DFT results

Within MACE-MPA-0 (machine-learned potential), the (001) surface of ZrTiO4 (C2/m) (14.4 Å film) is found to have a surface energy per unit area of 1.23 J/m2.

The (010) surface of HfTiCSi (Pmc21, #26) (14.4-Å-thick slab) was studied in DFT (LDA) (remark: doubtful: it includes the strain energy of another functional's geometry), where its surface energy per unit area equals 2.40 J/m2.

Within DFT-PBE, the (001) surface of Co2SbAsS2 (P21, #4) (17.2-Å-thick slab) is found to have a surface energy per unit area of 0.84 J/m2.

Within DFT-r2SCAN, the (110) surface of CoAl6 (Immm, #71) (11.3-Å-thick slab) (remark: doubtful: it includes the strain energy of another functional's geometry) is found to have a surface energy per unit area of 1.08 J/m2.

Within DFT-PBE, the (100) surface of TiW (P21/m, #11) (5.5-Å-thick slab) is found to have a surface energy per unit area of 2.51 J/m2.

The (110) surface of cubic magnesium silicide (8.9-Å-thick slab) was studied in DFT-PBE (remark: doubtful: it includes the strain energy of another functional's geometry), where its surface energy per unit area equals 0.79 J/m2.

The (101) surface of NiRu (P4/mmm, #123) (12.7-Å-thick slab) was studied in SevenNet-l3i5 (machine-learned potential), where its surface energy per unit area equals 1.89 J/m2.

The (10-10) surface of ruthenium (4.7-Å-thick slab) was studied in MACE-MPA-0 (machine-learned potential), where its surface energy per unit area equals 2.66 J/m2.

Within EAM (force field), the (100) surface of D0a MoNi3 (6.3-Å-thick slab) is found to have a surface energy per unit area of 1.60 J/m2.

Within DFT-r2SCAN, the (11-20) surface of Al2GaP2As (P3m1, #156) (5.9-Å-thick slab) is found to have a surface energy per unit area of 0.98 J/m2.

Within DFT-PBE, the (010) surface of TaNbAsP (Imm2, #44) (3.4-Å-thick slab) is found to have a surface energy per unit area of 1.77 J/m2.

The (100) surface of Hf3Ge2 (P4/mbm, #127) (10.6-Å-thick slab) was studied in DFT-r2SCAN (remark: doubtful: it includes the strain energy of another functional's geometry), where its surface energy per unit area equals 2.31 J/m2.

The (010) surface of InGaS3 (Cc, #9) (6.7-Å-thick slab) was studied in PET-OMAD-S (machine-learned potential), where its surface energy per unit area equals 0.40 J/m2.

The (001) surface of Pt2Mo-type VNi2 (11.3-Å-thick slab) was studied in MEAM (force field), where its surface energy per unit area equals 2.44 J/m2.

Within DFT-PBEsol, the (001) surface of MoCrSiGe (P21) (4.8 Å film) (remark: doubtful: it includes the strain energy of another functional's geometry) is found to have a surface energy per unit area of 1.90 J/m2.

Within DFT-PBE, the (110) surface of ordered Cs0.5Rb0.5 (Pm-3m, #221) (12.2-Å-thick slab) is found to have a surface energy per unit area of 0.07 J/m2.

Within r²SCAN+rVV10, the (100) surface of B19 MoIr (8.9-Å-thick slab) (remark: doubtful: it includes the strain energy of another functional's geometry) is found to have a surface energy per unit area of 3.01 J/m2.

The (100) surface of TiMoCo2Si2 (Pmn21, #31) (3.6-Å-thick slab) was studied in DFT-PBE, where its surface energy per unit area equals 2.59 J/m2.

Within DFT (LDA), the (100) surface of ordered Sc0.6In0.4N (C2/m, #12) (18.4-Å-thick slab) (remark: doubtful: it includes the strain energy of another functional's geometry) is found to have a surface energy per unit area of 2.58 J/m2.

The (110) surface of aluminum tantalate (I41md, #109) (4.6-Å-thick slab) was studied in DFT-PBEsol, where its surface energy per unit area equals 1.17 J/m2.

The (010) surface of TiSi (Cmmm) (16.5 Å film) was studied in DFT-PBEsol, where its surface energy per unit area equals 1.38 J/m2.

The (11-20) surface of ordered Hf0.5Zr0.5 (P-6m2, #187) (7.9-Å-thick slab) was studied in WC (remark: doubtful: it includes the strain energy of another functional's geometry), where its surface energy per unit area equals 1.90 J/m2.

The (010) surface of ZrTiSi4 (Amm2) (3.6 Å film) was studied in DFT-PBEsol, where its surface energy per unit area equals 2.24 J/m2.

The (111) surface of L12-ordered CoPd3 (6.7-Å-thick slab) was studied in LDA (VWN) (remark: doubtful: it includes the strain energy of another functional's geometry), where its surface energy per unit area equals 1.94 J/m2.